{"formula": "NaICl2", "sg": "#166", "case": "neutral Cl monovacancy (V_Cl), 28-atom cell, from the pure elements", "xc": "WC", "remark": "doubtful: it includes the strain energy of another functional's geometry", "formation energy [eV]": 1.59}
{"formula": "MgC5P2H16O9Cl2", "sg": "P-1", "case": "neutral O vacancy (site 1 of 9), 70-atom cell, from the pure elements", "xc": "r2SCAN+rVV10", "formation energy [eV]": 3.57}
{"formula": "SnGa2In2O8", "sg": "#12", "case": "neutral Sn antisite on the In site (Sn_In), 39-atom cell, from the pure elements", "xc": "r2SCAN+D3(BJ)", "formation energy [eV]": 1.21}
{"formula": "NbPdCu4", "sg": "F-43m", "case": "neutral Cu vacancy, 24-atom cell, from the pure elements", "xc": "HSE06", "remark": "doubtful: it includes the strain energy of another functional's geometry", "formation energy [eV]": 0.61}
{"formula": "Co9B2Ge4", "sg": "#121", "case": "neutral O interstitial defect (O_i), 30-atom cell, from the pure elements", "xc": "PBEsol", "formation energy [eV]": 0.64}
{"formula": "MgYHgTl", "sg": "F-43m", "case": "neutral Tl-on-Y antisite, 32-atom cell, from the pure elements", "xc": "r2SCAN", "remark": "doubtful", "formation energy [eV]": 2.08}
{"formula": "Pd9SrBa2", "sg": "#12", "case": "neutral Ba self-interstitial (Ba_i), 36-atom cell, from the pure elements", "xc": "PBEsol", "formation energy [eV]": 1.61}
{"formula": "Ni6CoGe4", "sg": "#156", "case": "neutral Ge self-interstitial (Ge_i), 33-atom cell, from the pure elements", "xc": "rev-vdW-DF2", "remark": "doubtful: it includes the strain energy of another functional's geometry", "formation energy [eV]": 1.24}
{"formula": "Zn3Mg4", "sg": "#191", "case": "neutral Mg monovacancy (V_Mg) (14-fold site), 42-atom cell, Zn-rich", "xc": "HSE06", "remark": "doubtful: it includes the strain energy of another functional's geometry", "formation energy [eV]": 0.74}
{"formula": "CuAu3Mg4", "sg": "#166", "case": "neutral Au monovacancy (V_Au) (8-fold site), 32-atom cell, from the pure elements", "xc": "PET-OMat-S (machine-learned potential)", "formation energy [eV]": 1.12}
{"formula": "Ga4In4As7Sb", "sg": "#6", "case": "neutral Ga monovacancy (V_Ga) (site 1 of 4), 32-atom cell, from the pure elements", "xc": "HSE06", "remark": "doubtful: it includes the strain energy of another functional's geometry", "formation energy [eV]": 3.15}
{"formula": "HgCd2SeTe2", "sg": "#156", "case": "neutral H interstitial defect (H_i), 36-atom cell, from the pure elements", "xc": "r2SCAN", "remark": "doubtful", "formation energy [eV]": 1.52}
{"formula": "CoRh2Ru", "sg": "#123", "case": "neutral Co monovacancy (V_Co), 32-atom cell, from the pure elements", "xc": "PBEsol", "formation energy [eV]": 1.81}
{"formula": "Mo5Nb2Ta", "sg": "#139", "case": "neutral Mo antisite on the Nb site (Mo_Nb), 32-atom cell, from the pure elements", "xc": "vdW-DF2", "remark": "doubtful: it includes the strain energy of another functional's geometry", "formation energy [eV]": -0.05}
{"formula": "Rh4Sn3Sb", "sg": "Pm", "case": "neutral Sn interstitial, 32-atom cell, from the pure elements", "xc": "PET-OMAD-S (machine-learned potential)", "remark": "doubtful: a label or description may not fit the structure that was computed", "formation energy [eV]": 2.72}
{"formula": "TiNbO4", "sg": "Cm", "case": "neutral Nb vacancy (site 2 of 3), 36-atom cell, from the pure elements", "xc": "MACE-MPA-0 (machine-learned potential)", "formation energy [eV]": 1.67}
{"formula": "Zn3AuSr", "sg": "#107", "case": "neutral B interstitial defect (B_i), 25-atom cell, from the pure elements", "xc": "r2SCAN+SOC", "formation energy [eV]": 1.53}
{"formula": "Pb4S3Te", "sg": "Pm", "case": "neutral Te interstitial, 32-atom cell, from the pure elements", "xc": "LDA", "remark": "doubtful: it includes the strain energy of another functional's geometry", "formation energy [eV]": 1.07}
{"formula": "Al3Ga4Sb7", "sg": "#146", "case": "neutral Al monovacancy (V_Al), 28-atom cell, from the pure elements", "xc": "SevenNet-l3i5 (machine-learned potential)", "formation energy [eV]": 1.25}
{"formula": "Y6ZnTe2", "sg": "P-62m", "case": "neutral Zn-on-Te antisite, 27-atom cell, from the pure elements", "xc": "PBEsol", "formation energy [eV]": 2.70}
{"formula": "Al2NP", "sg": "Pmn21", "case": "neutral O interstitial, 32-atom cell, from the pure elements", "xc": "PBEsol", "formation energy [eV]": -2.72}
{"formula": "HgCd5MgTe7", "sg": "#1", "case": "neutral Hg antisite on the Cd site (Hg_Cd) (site 2 of 5), 28-atom cell, from the pure elements", "xc": "PBEsol", "formation energy [eV]": 0.50}
{"formula": "Pt6NiZn2", "sg": "Fmmm", "case": "neutral Pt vacancy (next to 1 Ni, 8 Pt and 3 Zn), 27-atom cell, from the pure elements", "xc": "MACE-MPA-0 (machine-learned potential)", "formation energy [eV]": 1.23}
{"formula": "TiMnIrGe", "sg": "F-43m", "case": "neutral Ge-on-Ir antisite, 32-atom cell, from the pure elements", "xc": "PET-OMat-S (machine-learned potential)", "formation energy [eV]": 3.04}